Relaxed structures from a DFT study of interstitial O near the interface of GeO2 on Ge(001)

They can include metastable forms and reference structures, such as a clean host or a free molecule. Learned potentials proposed many of the starting structures, and made any amorphous part.

A periodic cell (Ge124H6O64, charge -2), relaxed in r2SCAN:
194
Lattice="11.3532 0 0 0 11.3532 0 0.4811 -0.3806 28.5721" pbc="T T T"
O 4.987 4.859 0.143
H 4.343 9.264 0.053
O 5.966 0.308 0.52
O 3.143 2.848 0.849
O 8.579 8.29 0.784
H 11.133 5.44 1.019
Ge 7.231 1.313 1.264
Ge 2.042 7.417 1.282
Ge 9.781 9.508 1.316
Ge 1.942 1.676 1.461
Ge 4.277 4.04 1.537
Ge 10.159 4.373 1.513
Ge 3.845 9.177 1.478
Ge 7.419 7.154 1.567
Ge 0.197 8.391 2.643
Ge 3.026 11.185 2.697
Ge 8.624 11.21 2.672
Ge 5.909 2.746 2.787
Ge 0.157 2.783 2.767
Ge 2.945 5.647 2.776
Ge 5.726 8.375 2.837
Ge 8.688 5.623 2.968
Ge 10.066 1.294 4.11
Ge 1.505 9.886 4.146
Ge 4.464 1.261 4.15
Ge 1.53 4.223 4.208
Ge 10.172 7.058 4.237
Ge 7.172 9.878 4.164
Ge 7.237 4.169 4.274
Ge 4.398 6.935 4.283
Ge 2.999 2.74 5.536
Ge 8.685 2.722 5.602
Ge 2.948 8.443 5.585
Ge 8.653 8.475 5.567
Ge 0.106 11.274 5.595
Ge 5.804 5.55 5.702
Ge 0.16 5.612 5.681
Ge 5.831 11.271 5.657
Ge 1.551 1.355 6.987
Ge 10.069 4.171 7.044
Ge 7.248 7.042 7.019
Ge 4.377 9.849 7.029
Ge 10.044 9.873 7.037
Ge 7.256 1.339 7.055
Ge 4.371 4.124 7.064
Ge 1.574 7.033 7.07
Ge 2.959 -0.065 8.422
Ge 8.643 5.613 8.441
Ge 11.466 8.443 8.447
Ge 8.651 -0.074 8.485
Ge 5.817 2.74 8.47
Ge 0.149 2.765 8.453
Ge 2.975 5.586 8.478
Ge 5.813 8.442 8.454
Ge 1.546 9.864 9.844
Ge 4.374 1.333 9.873
Ge 10.078 1.354 9.888
Ge 1.539 4.183 9.911
Ge 7.217 4.209 9.862
Ge 4.403 7.015 9.886
Ge 10.047 7.029 9.882
Ge 7.22 9.865 9.901
Ge 5.765 -0.083 11.304
Ge 11.503 -0.086 11.279
Ge 2.976 2.755 11.314
Ge 8.648 2.814 11.269
Ge 5.804 5.597 11.317
Ge 11.459 5.62 11.311
Ge 2.959 8.447 11.271
Ge 8.632 8.44 11.324
Ge 7.167 1.429 12.645
Ge 1.579 1.292 12.72
Ge 10.046 4.206 12.744
Ge 1.526 7.062 12.716
Ge 4.346 9.847 12.737
Ge 10.09 9.866 12.713
Ge 4.361 4.208 12.753
Ge 7.203 7.013 12.754
Ge 8.655 0.045 13.965
Ge 11.503 2.727 14.069
Ge 2.925 -0.146 14.222
Ge 5.78 2.802 14.175
Ge 2.92 5.642 14.153
Ge 8.632 5.63 14.196
Ge 5.727 8.411 14.157
Ge 11.547 8.506 14.197
Ge 7.237 9.96 15.297
Ge 10.123 1.291 15.475
Ge 1.524 4.139 15.514
Ge 4.379 1.303 15.562
Ge 7.175 4.237 15.633
Ge 10.137 7.04 15.571
Ge 4.26 7.054 15.679
Ge 1.459 9.944 15.814
Ge 8.548 8.514 16.699
Ge 5.915 -0.086 16.814
Ge 8.887 2.929 16.765
Ge 3.17 2.962 16.927
Ge 11.266 5.318 16.905
Ge 10.681 10.716 16.89
Ge 5.527 5.452 17.037
Ge 2.904 8.474 17.24
O 4.474 4.063 17.337
O 9.902 4.269 17.306
O 7.258 7.401 17.337
H 6.796 0.784 17.707
H 0.531 5.635 18.246
O 8.414 2.187 18.309
O 8.813 9.346 18.272
Ge 4.65 9.838 18.291
O 10.891 0.231 18.48
O 2.506 2.534 18.517
O 2.131 7.426 18.535
O 5.637 6.032 18.754
Ge 6.643 7.447 19.015
O 3.95 -0.251 19.305
O 10.741 7.497 19.361
O 5.697 8.874 19.357
Ge 9.34 8.506 19.718
O 1.212 9.718 19.665
O 7.185 4.141 19.827
Ge 1.036 7.985 19.795
Ge 8.497 2.985 19.859
O 10.11 3.624 20.037
Ge 11.225 10.808 19.992
Ge 2.907 3.032 20.156
O 4.243 4.138 20.197
O 8 7.473 20.154
O 9.927 9.823 20.715
O 1.522 3.889 20.795
Ge 5.812 4.461 20.91
Ge 4.109 0.191 20.977
O 0.425 0.664 21.094
O 8.24 1.801 21.126
O 3.166 1.637 21.168
O 5.807 0.467 21.337
Ge 11.229 3.824 21.355
O 5.952 6.044 21.549
O 1.301 7.534 21.466
O 10.89 5.383 22.023
O 3.507 10.298 22.015
Ge 6.762 1.736 22.064
O 5.991 3.278 22.204
O 5.557 8.38 22.361
O 10.879 2.716 22.659
Ge 0.389 6.715 22.742
Ge 11.404 1.056 22.751
Ge 6.008 6.84 23.198
Ge 4.45 9.413 23.209
O 10.189 -0.038 23.304
O 7.709 6.243 23.528
O 10.361 7.54 23.482
O 7.187 1.338 23.7
O 3.511 2.936 23.712
O 1.422 0.978 23.832
O 4.469 5.975 23.786
H 3.812 3.833 23.92
O 1.577 6.296 23.955
O 3.19 8.594 24.111
O 5.098 10.691 24.241
Ge 9.153 6.653 24.445
Ge 3.157 6.891 24.501
Ge 6.653 -0.022 24.632
O 8.006 10.215 24.624
Ge 2.202 2.312 24.657
O 5.937 7.908 24.77
O 1.061 3.597 24.928
Ge 9.582 10.973 24.913
O 10.069 5.25 25.026
O 10.535 9.678 25.577
H 9.519 0.846 25.801
Ge 11.234 4.348 25.949
O 8.615 7.53 25.882
O 2.882 1.609 26.111
Ge 6.905 7.84 26.181
O 6.498 0.605 26.27
O 3.081 6.669 26.256
O 1.721 10.255 26.494
O 10.374 3.033 26.759
Ge 11.574 9.475 26.934
Ge 2.666 0.22 27.116
O 6.274 6.484 27.104
O 0.501 7.771 27.08
O 0.803 5.134 27.231
O 6.644 9.255 27.208
Ge 1.769 6.604 27.426
Ge 5.941 10.837 27.476
O 8.088 4.333 27.644
O 4.194 10.874 27.589
Ge 9.354 3.232 28.18
Ge 6.907 5.443 28.341
O 10.811 9.993 28.435
O 1.74 0.698 28.527
O 8.62 1.649 28.491

A periodic cell (Ge124H6O64, charge -2), relaxed in r2SCAN:
194
Lattice="11.3532 0 0 0 11.3532 0 0.4811 -0.3806 28.5721" pbc="T T T"
H 4.323 9.293 0.04
O 5.065 4.735 0.126
O 5.831 0.45 0.51
O 3.162 2.825 0.819
O 8.602 8.265 0.772
H 11.138 5.409 0.967
Ge 7.185 1.339 1.265
Ge 2.034 7.432 1.291
Ge 9.778 9.498 1.333
Ge 1.957 1.661 1.436
Ge 4.287 4.008 1.535
Ge 10.175 4.358 1.515
Ge 3.859 9.177 1.473
Ge 7.458 7.141 1.603
Ge 8.61 11.212 2.647
Ge 2.966 5.641 2.748
Ge 0.207 8.402 2.661
Ge 3.048 11.184 2.686
Ge 0.186 2.768 2.756
Ge 5.917 2.753 2.825
Ge 5.751 8.373 2.827
Ge 8.739 5.617 2.986
Ge 10.09 1.275 4.086
Ge 1.542 9.887 4.143
Ge 4.491 1.24 4.159
Ge 1.571 4.207 4.192
Ge 7.203 9.867 4.163
Ge 7.284 4.164 4.28
Ge 4.435 6.92 4.259
Ge 10.223 7.045 4.253
Ge 3.045 2.732 5.531
Ge 8.738 2.708 5.588
Ge 3.001 8.439 5.558
Ge 8.704 8.468 5.561
Ge 0.141 11.268 5.584
Ge 5.856 5.549 5.689
Ge 0.226 5.6 5.68
Ge 5.874 11.258 5.66
Ge 1.602 1.339 6.973
Ge 7.321 1.322 7.04
Ge 4.444 4.109 7.047
Ge 10.139 4.145 7.028
Ge 1.656 7.028 7.048
Ge 7.311 7.03 7.008
Ge 4.433 9.824 7.024
Ge 10.106 9.852 7.034
Ge 3.021 -0.076 8.408
Ge 0.224 2.748 8.443
Ge 3.069 5.588 8.446
Ge 8.722 5.594 8.414
Ge 0.207 8.43 8.433
Ge 5.889 8.429 8.447
Ge 8.718 -0.088 8.472
Ge 5.893 2.721 8.454
Ge 7.311 4.183 9.837
Ge 10.154 6.995 9.842
Ge 1.635 9.851 9.848
Ge 4.451 1.312 9.857
Ge 10.164 1.321 9.873
Ge 1.658 4.17 9.855
Ge 4.5 6.993 9.88
Ge 7.293 9.856 9.894
Ge 8.747 2.785 11.244
Ge 0.251 5.595 11.246
Ge 0.24 -0.097 11.286
Ge 5.827 -0.104 11.306
Ge 3.082 2.762 11.29
Ge 5.912 5.564 11.297
Ge 8.745 8.418 11.265
Ge 3.09 8.457 11.266
Ge 7.242 1.42 12.622
Ge 1.707 1.291 12.692
Ge 10.226 4.153 12.661
Ge 1.671 7.027 12.651
Ge 7.336 6.995 12.681
Ge 10.18 9.825 12.697
Ge 4.485 4.182 12.764
Ge 4.467 9.822 12.809
Ge 8.661 -0.029 13.924
Ge 8.822 5.604 14.021
Ge 0.296 2.7 14.064
Ge 3.087 5.674 14.13
Ge 0.327 8.431 14.13
Ge 5.875 2.743 14.22
Ge 5.882 8.31 14.167
Ge 2.99 -0.142 14.251
Ge 10.178 1.213 15.367
Ge 7.33 9.876 15.361
Ge 1.687 4.179 15.461
Ge 7.509 4.152 15.473
Ge 10.226 6.985 15.482
Ge 4.507 1.219 15.662
Ge 4.171 7.276 15.703
Ge 1.747 9.657 15.801
Ge 9.214 8.93 16.572
O 7.035 5.408 16.654
Ge 11.038 10.72 16.684
Ge 9.101 2.856 16.779
Ge 11.4 5.319 16.846
Ge 3.342 3.037 16.892
Ge 5.886 10.994 16.966
Ge 5.391 5.736 17.197
O 10.266 4.048 17.349
O 4.699 4.1 17.335
Ge 2.552 7.939 17.616
H 6.744 0.472 17.928
O 8.409 8.547 18.132
H 0.623 5.815 18.161
O 10.935 0.215 18.28
O 8.469 2.219 18.319
O 2.498 2.657 18.419
Ge 4.375 9.585 18.36
O 5.618 6.274 18.91
O 3.774 11.082 19.181
O 2.122 7.22 19.367
O 6.971 4.131 19.69
O 10.555 7.442 19.732
Ge 9.096 8.425 19.725
O 0.981 9.674 19.744
Ge 8.365 3.068 19.831
O 5.37 8.94 19.755
Ge 11.033 10.832 19.846
Ge 2.732 3.083 20.092
O 9.833 3.937 20.167
O 3.998 4.289 20.213
Ge 6.114 7.427 20.151
Ge 0.83 7.987 20.2
O 9.549 10.014 20.339
O 7.798 7.67 20.61
O 1.31 3.868 20.715
Ge 3.975 0.222 20.826
Ge 5.63 4.511 20.755
O 11.504 0.744 20.939
O 3.018 1.662 21.061
O 8.08 1.91 21.114
O 5.644 0.596 21.244
Ge 11.065 3.907 21.394
O 5.791 6.161 21.461
O 0.98 7.919 21.941
O 3.442 10.301 21.898
Ge 6.579 1.854 22.011
O 5.852 3.438 22.131
O 10.896 5.435 22.18
O 5.547 8.383 22.451
Ge 11.262 1.065 22.634
O 10.705 2.72 22.626
Ge 11.59 6.778 23.016
Ge 4.346 9.489 23.142
O 10.135 -0.101 23.239
Ge 5.924 6.931 23.456
O 3.39 2.933 23.611
O 1.328 0.987 23.662
O 6.98 1.459 23.655
O 7.534 6.189 23.663
O 10.162 7.524 23.72
O 4.399 6.039 23.832
H 3.751 3.777 23.913
O 3.138 8.632 24.069
O 1.485 6.321 24.165
O 5.005 10.746 24.168
Ge 6.545 0.064 24.588
Ge 2.089 2.282 24.558
Ge 8.995 6.578 24.621
Ge 3.077 6.964 24.581
O 7.897 10.306 24.553
O 0.948 3.562 24.864
O 5.847 7.986 24.941
Ge 9.496 11.012 24.857
O 9.936 5.169 25.103
O 10.349 9.713 25.639
H 9.459 0.937 25.671
O 2.786 1.584 26.005
Ge 11.199 4.317 25.967
O 8.483 7.475 26.037
O 6.393 0.661 26.233
O 3.091 6.793 26.331
Ge 6.808 7.882 26.368
O 1.597 10.303 26.408
O 10.389 2.997 26.808
Ge 11.489 9.488 26.913
O 11.803 7.781 26.992
Ge 2.59 0.222 27.056
O 0.824 5.141 27.177
O 6.16 6.541 27.281
O 6.668 9.363 27.286
Ge 1.721 6.647 27.445
O 4.116 10.831 27.475
Ge 5.863 10.916 27.475
O 8.134 4.406 27.611
Ge 9.332 3.241 28.198
Ge 6.92 5.423 28.402
O 1.728 0.714 28.495
O 8.543 1.68 28.471
O 10.829 9.986 28.46

A periodic cell (Ge124H6O64, charge -1, net moment 1 μB), relaxed in r2SCAN:
194
Lattice="11.3532 0 0 0 11.3532 0 0.4811 -0.3806 28.5721" pbc="T T T"
O 5.032 4.826 0.12
H 4.362 9.292 0.064
O 5.835 0.481 0.554
O 3.181 2.843 0.802
O 8.611 8.261 0.769
H 11.149 5.419 0.98
Ge 7.213 1.355 1.289
Ge 2.046 7.439 1.285
Ge 9.788 9.496 1.326
Ge 1.99 1.678 1.454
Ge 4.295 4.035 1.521
Ge 10.189 4.362 1.522
Ge 3.874 9.179 1.492
Ge 7.472 7.147 1.624
Ge 0.212 8.4 2.658
Ge 3.06 11.191 2.701
Ge 8.619 11.205 2.655
Ge 0.191 2.763 2.759
Ge 5.923 2.775 2.822
Ge 2.958 5.64 2.753
Ge 5.756 8.366 2.848
Ge 8.747 5.611 2.998
Ge 10.089 1.273 4.093
Ge 1.54 9.888 4.144
Ge 4.498 1.256 4.165
Ge 1.564 4.207 4.204
Ge 7.202 9.869 4.176
Ge 7.279 4.171 4.294
Ge 4.423 6.917 4.271
Ge 10.225 7.049 4.262
Ge 3.03 2.724 5.537
Ge 8.72 2.696 5.598
Ge 2.977 8.427 5.573
Ge 8.687 8.457 5.569
Ge 0.126 11.255 5.59
Ge 5.835 5.542 5.701
Ge 0.209 5.591 5.691
Ge 5.864 11.257 5.668
Ge 1.579 1.33 6.977
Ge 10.114 4.138 7.037
Ge 7.283 7.024 7.017
Ge 4.41 9.822 7.028
Ge 10.082 9.843 7.045
Ge 7.303 1.315 7.062
Ge 4.421 4.099 7.06
Ge 1.629 7.013 7.074
Ge 2.981 -0.096 8.411
Ge 0.186 2.725 8.448
Ge 8.678 5.574 8.418
Ge 0.157 8.405 8.447
Ge 8.687 -0.108 8.489
Ge 5.855 2.702 8.47
Ge 3.033 5.559 8.464
Ge 5.846 8.413 8.451
Ge 1.591 9.828 9.848
Ge 4.4 1.293 9.867
Ge 10.13 1.303 9.89
Ge 1.614 4.137 9.873
Ge 7.269 4.168 9.851
Ge 4.457 6.976 9.89
Ge 10.09 6.972 9.862
Ge 7.247 9.833 9.904
Ge 0.191 -0.142 11.293
Ge 5.775 -0.127 11.309
Ge 3.018 2.713 11.318
Ge 8.701 2.765 11.252
Ge 5.85 5.535 11.308
Ge 11.541 5.559 11.252
Ge 3.024 8.424 11.27
Ge 8.659 8.377 11.293
Ge 7.181 1.404 12.615
Ge 1.638 1.238 12.731
Ge 10.175 4.125 12.683
Ge 1.592 7.004 12.656
Ge 7.251 6.952 12.732
Ge 10.115 9.787 12.691
Ge 4.415 4.157 12.767
Ge 4.395 9.796 12.801
Ge 8.597 -0.064 13.894
Ge 11.575 2.652 14.095
Ge 2.95 5.597 14.125
Ge 8.769 5.567 14.053
Ge 11.566 8.359 14.147
Ge 5.809 2.724 14.207
Ge 5.777 8.309 14.191
Ge 2.98 -0.161 14.282
Ge 7.288 9.837 15.336
Ge 10.065 1.184 15.369
Ge 1.614 4.108 15.517
Ge 7.434 4.113 15.469
Ge 10.162 6.92 15.565
Ge 4.476 1.218 15.689
Ge 4.157 7.082 15.696
Ge 1.523 9.762 15.749
O 6.981 5.394 16.643
Ge 9.129 8.891 16.59
Ge 10.861 10.727 16.741
Ge 8.976 2.802 16.789
Ge 3.304 3.001 16.943
Ge 11.324 5.225 16.912
Ge 5.983 11.083 16.934
Ge 5.359 5.668 17.245
O 10.162 3.97 17.349
O 4.679 4.042 17.402
Ge 2.837 8.4 17.353
H 6.866 0.576 17.851
O 8.302 8.69 18.171
O 10.828 0.206 18.336
O 8.349 2.203 18.346
H 0.535 5.622 18.258
O 2.487 2.628 18.478
Ge 4.598 9.758 18.45
O 2.007 7.387 18.648
O 5.585 6.395 18.846
O 3.859 -0.182 19.249
O 10.56 7.476 19.452
O 6.947 4.172 19.737
Ge 9.097 8.436 19.7
O 1.033 9.7 19.68
Ge 8.33 3.083 19.846
Ge 0.863 7.97 19.849
O 5.42 8.965 19.838
Ge 11.055 10.818 19.892
Ge 2.732 3.102 20.138
O 9.848 3.887 20.109
O 4.01 4.297 20.249
Ge 6.155 7.416 20.159
O 9.624 9.941 20.439
O 7.854 7.606 20.588
O 1.307 3.922 20.708
Ge 5.626 4.514 20.846
Ge 3.995 0.285 20.917
O 11.578 0.708 20.97
O 3.002 1.697 21.132
O 8.086 1.956 21.161
O 5.663 0.661 21.305
Ge 11.049 3.888 21.369
O 5.782 6.188 21.44
O 1.19 7.579 21.521
O 3.475 10.315 21.92
Ge 6.613 1.892 22.098
O 5.873 3.472 22.227
O 10.813 5.408 22.151
O 5.623 8.429 22.483
O 10.721 2.706 22.605
Ge 11.299 1.063 22.66
Ge 11.699 6.737 22.815
O 10.14 -0.077 23.24
Ge 4.4 9.518 23.168
Ge 6.029 7.036 23.548
O 7.652 6.322 23.618
O 10.343 7.578 23.583
O 1.359 0.99 23.687
O 7.033 1.489 23.725
O 3.421 2.923 23.653
O 4.539 6.088 23.873
H 3.884 3.675 24.043
O 1.604 6.298 23.951
O 3.185 8.634 24.055
O 5.038 10.804 24.164
Ge 9.15 6.689 24.547
Ge 3.133 6.953 24.537
Ge 6.582 0.08 24.64
Ge 2.113 2.281 24.602
O 7.934 10.325 24.582
Ge 9.534 -0.316 24.875
O 0.958 3.56 24.856
O 5.953 8.098 24.995
O 10.012 5.248 25.064
O 10.432 9.742 25.599
H 9.502 0.96 25.691
O 2.801 1.584 26.049
Ge 11.211 4.333 25.956
O 8.632 7.586 25.963
O 6.429 0.67 26.279
O 3.084 6.741 26.272
Ge 6.965 7.947 26.392
O 1.657 10.277 26.433
O 10.37 3.022 26.775
O 0.473 7.765 26.93
Ge 11.529 9.477 26.904
Ge 2.634 0.203 27.087
O 0.84 5.131 27.173
O 6.308 6.566 27.228
Ge 1.739 6.64 27.428
O 6.794 9.399 27.351
O 4.168 10.802 27.461
Ge 5.912 10.916 27.522
O 8.131 4.384 27.636
Ge 9.351 3.239 28.203
Ge 6.947 5.44 28.413
O 10.842 9.963 28.441
O 1.77 0.681 28.526
O 8.58 1.669 28.485

A periodic cell (Ge124H6O64), relaxed in HSE06:
194
Lattice="11.3532 0 0 0 11.3532 0 0.4811 -0.3806 28.5721" pbc="T T T"
H 4.315 9.306 0.071
O 4.997 4.841 0.151
O 5.813 0.518 0.569
O 8.58 8.244 0.82
O 3.154 2.82 0.865
H 11.163 5.414 1.019
Ge 7.2 1.344 1.317
Ge 2.024 7.421 1.298
Ge 9.762 9.48 1.339
Ge 1.963 1.645 1.471
Ge 4.273 4.022 1.538
Ge 10.186 4.355 1.531
Ge 3.849 9.164 1.503
Ge 7.447 7.117 1.649
Ge 0.191 8.386 2.669
Ge 3.042 11.169 2.728
Ge 8.597 11.186 2.673
Ge 0.171 2.745 2.772
Ge 5.908 2.766 2.836
Ge 2.936 5.629 2.766
Ge 5.73 8.348 2.862
Ge 8.736 5.59 3.016
Ge 10.068 1.254 4.103
Ge 4.485 1.24 4.172
Ge 1.546 4.188 4.207
Ge 7.18 9.848 4.184
Ge 1.518 9.863 4.163
Ge 7.265 4.153 4.309
Ge 4.396 6.9 4.285
Ge 10.21 7.032 4.27
Ge 3.02 2.712 5.54
Ge 8.709 2.68 5.608
Ge 2.961 8.412 5.59
Ge 8.675 8.443 5.573
Ge 0.11 11.241 5.599
Ge 5.822 5.53 5.705
Ge 0.195 5.573 5.694
Ge 5.85 11.242 5.673
Ge 1.57 1.317 6.974
Ge 10.104 4.122 7.04
Ge 7.273 7.011 7.014
Ge 4.399 9.808 7.031
Ge 10.068 9.827 7.047
Ge 7.29 1.296 7.064
Ge 4.411 4.083 7.059
Ge 1.609 6.991 7.078
Ge 2.977 -0.102 8.408
Ge 0.185 2.714 8.446
Ge 8.67 5.566 8.414
Ge 5.846 8.404 8.448
Ge 5.851 2.693 8.47
Ge 3.03 5.548 8.464
Ge 0.146 8.396 8.453
Ge 8.681 11.233 8.492
Ge 7.268 4.158 9.843
Ge 1.589 9.819 9.839
Ge 4.398 1.282 9.861
Ge 10.129 1.292 9.882
Ge 1.613 4.121 9.869
Ge 4.455 6.968 9.879
Ge 10.075 6.963 9.862
Ge 7.244 9.821 9.9
Ge 8.707 2.76 11.239
Ge 11.54 5.553 11.236
Ge 0.196 -0.148 11.285
Ge 5.781 -0.13 11.3
Ge 3.026 2.708 11.314
Ge 5.852 5.531 11.295
Ge 3.028 8.42 11.255
Ge 8.662 8.38 11.299
Ge 7.192 1.397 12.597
Ge 1.592 7 12.629
Ge 1.639 1.229 12.718
Ge 10.182 4.117 12.664
Ge 7.243 6.947 12.721
Ge 10.125 9.788 12.692
Ge 4.426 4.151 12.753
Ge 4.396 9.795 12.779
Ge 8.611 -0.056 13.889
Ge 8.782 5.567 14.026
Ge 11.583 2.651 14.082
Ge 2.954 5.599 14.089
Ge 11.588 8.362 14.131
Ge 5.83 2.716 14.185
Ge 5.788 8.326 14.178
Ge 2.998 -0.153 14.269
Ge 7.304 9.844 15.329
Ge 10.081 1.189 15.367
Ge 7.468 4.093 15.431
Ge 1.631 4.105 15.486
Ge 10.176 6.919 15.532
Ge 4.17 7.077 15.643
Ge 4.5 1.218 15.67
Ge 1.544 9.768 15.728
O 6.994 5.376 16.576
Ge 9.156 8.891 16.558
Ge 10.88 10.724 16.723
Ge 9.006 2.815 16.791
Ge 3.322 2.999 16.908
Ge 11.351 5.234 16.88
Ge 6.011 11.097 16.934
Ge 5.38 5.662 17.165
O 10.197 3.982 17.321
Ge 2.901 8.435 17.334
O 4.672 4.062 17.356
H 6.903 0.613 17.821
O 8.354 8.703 18.14
H 0.582 5.645 18.211
O 10.818 0.161 18.328
O 8.348 2.249 18.335
O 2.522 2.589 18.43
Ge 4.652 9.77 18.479
O 2.027 7.416 18.571
O 5.597 6.511 18.681
O 3.897 -0.191 19.272
O 10.598 7.464 19.391
O 1.047 9.685 19.647
O 6.882 4.175 19.712
Ge 9.127 8.398 19.664
Ge 8.285 3.124 19.837
Ge 0.889 7.96 19.799
O 5.469 8.956 19.84
Ge 11.064 10.785 19.883
Ge 2.707 3.086 20.088
O 9.778 3.956 20.125
Ge 6.181 7.382 20.076
O 3.976 4.279 20.216
O 9.657 9.883 20.431
O 7.878 7.542 20.506
O 1.248 3.884 20.581
Ge 5.577 4.523 20.835
Ge 3.996 0.301 20.932
O 11.591 0.656 20.967
O 2.984 1.701 21.101
O 8.046 2 21.147
O 5.645 0.704 21.333
Ge 11.031 3.893 21.327
O 5.712 6.208 21.33
O 1.193 7.553 21.466
O 3.498 10.329 21.937
Ge 6.597 1.933 22.111
O 5.848 3.506 22.22
O 10.868 5.386 22.166
O 10.734 2.692 22.541
Ge 11.312 1.058 22.64
O 5.65 8.454 22.564
Ge 11.732 6.736 22.793
O 10.161 -0.068 23.249
Ge 4.414 9.55 23.195
O 10.383 7.557 23.592
O 1.36 1.01 23.675
O 7.019 1.534 23.735
O 3.415 2.93 23.697
O 7.661 6.394 23.668
Ge 6.06 7.133 23.68
O 4.596 6.152 23.945
O 1.655 6.325 23.91
H 3.914 3.636 24.118
O 3.217 8.665 24.1
O 5.06 10.84 24.171
Ge 2.101 2.277 24.62
Ge 9.181 6.711 24.575
Ge 3.15 6.983 24.555
O 7.949 10.381 24.595
Ge 6.594 0.123 24.651
Ge 9.556 -0.29 24.879
O 0.937 3.542 24.884
O 10.006 5.262 25.111
O 5.993 8.177 25.107
O 10.441 9.773 25.625
H 9.545 0.993 25.686
Ge 11.202 4.326 25.976
O 8.67 7.61 25.992
O 2.764 1.565 26.067
O 6.443 0.673 26.301
O 3.055 6.75 26.285
Ge 7.026 7.981 26.476
O 1.664 10.246 26.478
O 10.355 3.029 26.799
Ge 11.521 9.476 26.93
O 0.461 7.769 26.992
Ge 2.641 0.181 27.097
O 0.832 5.13 27.188
O 6.358 6.584 27.268
Ge 1.724 6.634 27.439
O 6.832 9.421 27.44
O 4.185 10.804 27.456
Ge 5.924 10.928 27.541
O 8.094 4.336 27.689
Ge 9.343 3.221 28.223
Ge 6.929 5.417 28.436
O 1.782 0.648 28.54
O 10.823 9.943 28.466
O 8.612 1.651 28.552
